{"formula": "amorphous In-Zn oxide (In:Zn = 5:1)", "case": "In atom (bonded to 5 O; 2.83 Å from the defect) at interstitial H (charge -1; as a hydroxyl; nearest metals In at 2.6 Å, In at 2.8 Å, In at 2.8 Å, In at 2.8 Å and In at 2.8 Å)", "xc": "HSE06 on r2SCAN geometries", "remark": "such values missed their lab check, which had only other elements; a learned potential made the glass; it may ionize in a larger cell; metals trap two of the electrons, and in HSE06 such forms are almost never as stable as charge +1; includes a lasting rearrangement of the glass; the sign means little, as η is near 1", "indium-115 quadrupolar coupling C_Q [MHz]": -160}
{"formula": "amorphous multicomponent oxide with In, Ga and Zn cations in a mole ratio of 3:2:1", "case": "In atom (with a share of the trapped electrons; neighbours O at 2.18, 2.18, 2.19 and 2.37 Å; nearest metal Ga at 2.68 Å; 1.85 Å from the defect) at an O vacancy holding one H (charge -1; as H on metal; the missing O was bonded to 1 In, 2 Ga and 1 Zn; nearest metals Ga at 1.8 Å, In at 1.9 Å, Ga at 2.3 Å, Zn at 2.3 Å and Ga at 3.5 Å)", "xc": "HSE06 on r2SCAN geometries", "remark": "such values missed their lab check, which had only other elements; a learned potential made the glass; metals trap two of the electrons, and in HSE06 such forms are almost never as stable as charge +1", "indium-115 quadrupolar coupling C_Q [MHz]": -254, "asymmetry parameter η of the electric field gradient tensor": 0.32}
{"formula": "amorphous In-Zn oxide (In:Zn = 2:1)", "case": "In atom (bonded to 6 O at 2.06 to 2.53 Å), defect-free, quenched sample 7", "xc": "LAK on r2SCAN geometries", "remark": "such values missed their lab check, which had only other elements; a learned potential made the glass", "indium-115 quadrupolar coupling C_Q [MHz]": -267}